Relaxed structures from a DFT study of Ga on Si's site next to interstitial C in SiC (P63mc); 4H polytype, on the quasi-cubic site of Si

They can include metastable forms, forms that only their symmetry keeps from distorting, and reference structures, such as a clean host or a free molecule. Many lattices were held, and may come from another functional. Learned potentials proposed many of the starting structures, and made any amorphous part.

A supercell with the defect (81 C, 1 Ga and 79 Si atoms, net moment 1 μB), relaxed in HSE06:
161
Lattice="-6.1558 10.6622 0 7.6948 -2.6655 -10.0772 -12.3116 -5.3311 0" pbc="T T T"
Si -9.222 -0.007 -10.076
Si -3.075 0.033 -10.075
Si -7.801 2.662 -10.072
Si 1.646 2.653 -10.07
Si -4.918 2.598 -10.011
Si -1.24 2.601 -10.01
Ga -3.078 5.533 -10.015
C -6.156 -5.329 -8.189
C -3.084 -5.328 -8.19
C -7.686 -2.669 -8.187
C -4.613 -2.657 -8.191
C -1.538 -2.659 -8.192
C 1.541 -2.672 -8.189
C 4.615 -2.672 -8.188
C -9.233 -0.003 -8.183
C -6.165 0.001 -8.189
C -3.075 0.012 -8.194
C 0.009 -0.001 -8.186
C 3.082 -0.007 -8.189
C -10.782 2.665 -8.186
C -7.721 2.661 -8.181
C -4.649 2.666 -8.17
C -1.506 2.666 -8.167
C 1.564 2.658 -8.178
C -6.164 5.333 -8.192
C 0.008 5.33 -8.185
C -3.076 5.319 -8.069
Si -4.621 -6.221 -7.562
Si -6.151 -3.552 -7.56
Si -0.001 -3.554 -7.561
Si -3.077 -3.549 -7.564
Si -7.698 -0.895 -7.554
Si -4.618 -0.879 -7.567
Si -1.536 -0.885 -7.561
Si 1.544 -0.898 -7.557
Si 4.616 -0.896 -7.563
Si -3.078 1.784 -7.574
Si 3.092 1.767 -7.551
Si -7.701 4.443 -7.564
Si 1.544 4.438 -7.553
Si -0.004 7.106 -7.553
Si -9.251 1.773 -7.548
Si -6.187 1.769 -7.536
Si 0.029 1.765 -7.532
Si -1.528 4.45 -7.536
Si -4.628 4.451 -7.54
Si -3.079 7.104 -7.529
C -7.704 -6.224 -5.671
C -9.233 -3.561 -5.659
C -6.155 -3.551 -5.668
C -3.079 -3.55 -5.671
C -10.771 -0.891 -5.657
C -7.698 -0.891 -5.659
C -4.619 -0.871 -5.68
C -1.541 -0.887 -5.667
C 1.534 -0.893 -5.663
C -12.314 1.777 -5.654
C -9.242 1.776 -5.653
C -6.167 1.777 -5.655
C -3.077 1.789 -5.677
C -10.775 4.442 -5.668
C -7.692 4.441 -5.672
C -6.155 7.105 -5.665
C 0.007 1.772 -5.649
C -4.626 4.437 -5.649
C -1.525 4.439 -5.645
C -3.08 7.116 -5.641
Si -6.167 -5.335 -5.064
Si -4.616 -2.642 -5.065
Si -3.077 0.011 -5.05
Si -9.226 5.329 -5.066
Si -10.767 -2.667 -5.033
Si -7.697 -2.669 -5.039
Si -1.535 -2.667 -5.044
Si -12.306 0.001 -5.03
Si -9.234 0 -5.034
Si -6.16 0.003 -5.04
Si -0.001 -0.005 -5.036
Si 3.072 -0.005 -5.04
Si -13.853 2.668 -5.032
Si -10.777 2.67 -5.034
Si -7.7 2.669 -5.037
Si -4.619 2.666 -5.037
Si -1.534 2.668 -5.035
Si -6.154 5.33 -5.037
Si -3.075 5.329 -5.041
Si -4.619 7.996 -5.033
C -9.249 -5.336 -3.154
C -7.706 -2.67 -3.153
C -4.617 -2.618 -3.185
C -6.16 0.008 -3.16
C -3.075 0.01 -3.166
C -12.329 5.325 -3.18
C -9.218 5.326 -3.181
C -6.144 5.327 -3.152
C -3.07 5.327 -3.151
C -7.686 7.99 -3.157
C -10.776 -2.665 -3.146
C -12.305 0.006 -3.143
C -9.234 0.004 -3.145
C -0.007 -0.005 -3.15
C -13.853 2.669 -3.144
C -10.773 2.675 -3.138
C -7.692 2.672 -3.15
C -4.612 2.66 -3.149
C -1.536 2.666 -3.149
C -4.619 7.993 -3.146
Si -10.772 6.272 -2.672
Si -10.787 -4.443 -2.52
Si -7.72 -4.443 -2.517
Si -12.312 -1.772 -2.518
Si -9.241 -1.773 -2.516
Si -6.177 -1.767 -2.527
Si -3.056 -1.765 -2.531
Si -13.846 0.889 -2.52
Si -10.769 0.898 -2.515
Si -7.693 0.895 -2.522
Si -4.615 0.883 -2.524
Si -1.541 0.893 -2.52
Si -15.396 3.554 -2.518
Si -12.318 3.561 -2.524
Si -9.225 3.564 -2.526
Si -6.145 3.553 -2.521
Si -3.074 3.552 -2.52
Si -7.671 6.219 -2.516
Si -4.602 6.216 -2.52
Si -6.152 8.883 -2.515
C -11.413 6.272 -0.802
C -10.131 6.284 -0.806
C -6.276 -1.719 -0.668
C -9.11 8.945 -0.668
C -10.835 -4.431 -0.625
C -12.318 -1.757 -0.623
C -9.273 -1.759 -0.623
C -13.838 0.885 -0.625
C -10.769 0.921 -0.621
C -7.703 0.907 -0.626
C -4.617 0.873 -0.626
C -1.539 0.914 -0.625
C -6.131 3.546 -0.622
C -15.397 3.555 -0.621
C -12.342 3.553 -0.622
C -9.201 3.56 -0.622
C -3.073 3.551 -0.624
C -14.027 6.224 -0.618
C -7.515 6.22 -0.616
C -4.552 6.219 -0.624
C -6.124 8.891 -0.621
Si -13.846 -2.654 -0.002
Si -10.796 -2.657 -0.004
Si -7.744 -2.651 -0.008
Si -15.36 -0.009 0
Si -12.301 0.014 -0.003
Si -9.241 0.015 -0.004
Si -6.182 0.011 -0.01
Si -3.056 0.013 -0.008
Si -0.027 0.003 -0.001
Si -13.873 2.646 -0.002
Si -4.605 2.648 -0.004
Si -7.672 2.656 0
Si -7.649 8.004 -0.003
